Simulation summary

When orthorhombic Ir3NbMg2 (Cmmm) is calculated with r2SCAN, the interband ε2 (3 eV) is 22 and the interband ε2 (5 eV) is 12.
When tetragonal Tl2Au (I4/mcm) is calculated with r2SCAN, the interband ε2 (3 eV) is 9.5 and the interband ε2 (5 eV) is 4.0.
We ran r2SCAN on tetragonal GaPd2Sc3 (P4/mmm) and found that its interband ε2 (3 eV) is 7.3 and its interband ε2 (5 eV) is 13.
We ran r2SCAN on monoclinic PtScP (P2_1/m) and found that its interband ε2 (3 eV) is 18 and its interband ε2 (5 eV) is 9.2.
We ran r2SCAN on tetragonal SnIr4La2Ge3 (P-4m2) and found that its interband ε2 (3 eV) is 13 and its interband ε2 (5 eV) is 9.8.
When orthorhombic AlPt2La (Pnma) is calculated with r2SCAN, the interband ε2 (3 eV) is 13 and the interband ε2 (5 eV) is 7.1.
When orthorhombic In2Ir2RhY3Ge (Amm2) is calculated with r2SCAN, the interband ε2 (3 eV) is 15 and the interband ε2 (5 eV) is 8.5.
When tetragonal Ga4Rh2Ru (I4/mmm) is calculated with r2SCAN, the interband ε2 (0.5 eV) is 33, the interband ε2 (0.75 eV) is 39, the interband ε2 (1 eV) is 40, the interband ε2 (1.25 eV) is 19, the interband ε2 (1.5 eV) is 21 and the interband ε2 (2 eV) is 18.
When tetragonal RuNiTa2 (I4/mmm) is calculated with r2SCAN, the interband ε2 (3 eV) is 17 and the interband ε2 (5 eV) is 11.
We ran r2SCAN on rhombohedral Pd3NiMg4 (R-3m) and found that its interband ε2 (3 eV) is 8.4 and its interband ε2 (5 eV) is 3.8.
When tetragonal GaMn2MoN (P4/mmm) is calculated with r2SCAN, the interband ε2 (0.5 eV) is 60, the interband ε2 (0.75 eV) is 43, the interband ε2 (1 eV) is 29, the interband ε2 (1.25 eV) is 25, the interband ε2 (1.5 eV) is 27 and the interband ε2 (2 eV) is 24.
When monoclinic SnIn2Sr (P2_1/m) is calculated with r2SCAN, the interband ε2 (3 eV) is 16 and the interband ε2 (5 eV) is 4.2.
We ran r2SCAN on Ti3TaAl2 (P-3m1) and found that its interband ε2 (0.5 eV) is 46, its interband ε2 (0.75 eV) is 37, its interband ε2 (1 eV) is 31, its interband ε2 (1.25 eV) is 28, its interband ε2 (1.5 eV) is 24 and its interband ε2 (2 eV) is 24.
We ran r2SCAN on rhombohedral Ru3Sc3Pa (R3m) and found that its interband ε2 (0.5 eV) is 51, its interband ε2 (0.75 eV) is 42, its interband ε2 (1 eV) is 34, its interband ε2 (1.25 eV) is 32, its interband ε2 (1.5 eV) is 29 and its interband ε2 (2 eV) is 26.
We ran r2SCAN on cubic ReTbBa2O6 (Fm-3m) and found that its interband ε2 (0.5 eV) is 0.50, its interband ε2 (0.75 eV) is 0.04, its interband ε2 (1 eV) is 0.05, its interband ε2 (1.25 eV) is 3.7, its interband ε2 (1.5 eV) is 6.8 and its interband ε2 (2 eV) is 0.02.
We ran r2SCAN on Y2Pt3Al4Ge (P-4m2) and found that its interband ε2 (3 eV) is 10 and its interband ε2 (5 eV) is 8.7.
When orthorhombic Pt2RhCo (Cmmm) is calculated with r2SCAN, the interband ε2 (0.5 eV) is 93, the interband ε2 (0.75 eV) is 69, the interband ε2 (1 eV) is 49, the interband ε2 (1.25 eV) is 47, the interband ε2 (1.5 eV) is 40 and the interband ε2 (2 eV) is 26.
We ran r2SCAN+rVV10 on NaCl-type erbium monobismuthide and found that its interband ε2 (3 eV) is 13 and its interband ε2 (5 eV) is 10.
When FeCo2 (Cmcm) is calculated with r2SCAN, the interband ε2 (0.5 eV) is 40, the interband ε2 (0.75 eV) is 23, the interband ε2 (1 eV) is 16, the interband ε2 (1.25 eV) is 11, the interband ε2 (1.5 eV) is 12 and the interband ε2 (2 eV) is 15.
We ran r2SCAN on tetragonal Pt4La2CaGe3 (P-4m2) and found that its interband ε2 (0.5 eV) is 69, its interband ε2 (0.75 eV) is 38, its interband ε2 (1 eV) is 28, its interband ε2 (1.25 eV) is 22, its interband ε2 (1.5 eV) is 12 and its interband ε2 (2 eV) is 12.
We ran r2SCAN on tetragonal RuSc2Si2 (P4/mbm) and found that its interband ε2 (0.5 eV) is 41, its interband ε2 (0.75 eV) is 21, its interband ε2 (1 eV) is 20, its interband ε2 (1.25 eV) is 19, its interband ε2 (1.5 eV) is 14 and its interband ε2 (2 eV) is 19.
When RhPtP (Pcca) is calculated with r2SCAN, the interband ε2 (0.5 eV) is 32, the interband ε2 (0.75 eV) is 25, the interband ε2 (1 eV) is 26, the interband ε2 (1.25 eV) is 25, the interband ε2 (1.5 eV) is 22 and the interband ε2 (2 eV) is 17.
We ran r2SCAN on orthorhombic Zn5Cu6 (Immm) and found that its interband ε2 (3 eV) is 11 and its interband ε2 (5 eV) is 4.9.
When hexagonal Ir3Sc2Si (P6_3/mmc) is calculated with r2SCAN, the interband ε2 (0.5 eV) is 77, the interband ε2 (0.75 eV) is 36, the interband ε2 (1 eV) is 34, the interband ε2 (1.25 eV) is 44, the interband ε2 (1.5 eV) is 25 and the interband ε2 (2 eV) is 23.
When BaCu2Zn2 (C2/c) is calculated with r2SCAN, the interband ε2 (3 eV) is 8.6 and the interband ε2 (5 eV) is 4.4.
We ran r2SCAN on Sc6BiSb3As2 (C2/m) and found that its interband ε2 (3 eV) is 16 and its interband ε2 (5 eV) is 7.7.
We ran r2SCAN on cubic AlFeCrV (F-43m) and found that its interband ε2 (0.5 eV) is 28, its interband ε2 (0.75 eV) is 19, its interband ε2 (1 eV) is 20, its interband ε2 (1.25 eV) is 25, its interband ε2 (1.5 eV) is 27 and its interband ε2 (2 eV) is 27.
We ran r2SCAN on BaSr2Al4 (Immm) and found that its interband ε2 (3 eV) is 8.7 and its interband ε2 (5 eV) is 4.5.
When delta3-molybdenum mononitride is calculated with r2SCAN, the interband ε2 (0.5 eV) is 116, the interband ε2 (0.75 eV) is 65, the interband ε2 (1 eV) is 51, the interband ε2 (1.25 eV) is 45, the interband ε2 (1.5 eV) is 30 and the interband ε2 (2 eV) is 19.
We ran r2SCAN+U on trigonal Mn2SrO6 (P-31m) and found that its interband ε2 (0.5 eV) is 18, its interband ε2 (0.75 eV) is 6.7, its interband ε2 (1 eV) is 4.1, its interband ε2 (1.25 eV) is 3.8, its interband ε2 (1.5 eV) is 3.7 and its interband ε2 (2 eV) is 0.99.
When orthorhombic PdIrY2Si4 (Amm2) is calculated with r2SCAN, the interband ε2 (3 eV) is 11 and the interband ε2 (5 eV) is 7.6.
When tetragonal Th2LiSi2 (P4/mbm) is calculated with r2SCAN, the interband ε2 (3 eV) is 14 and the interband ε2 (5 eV) is 5.5.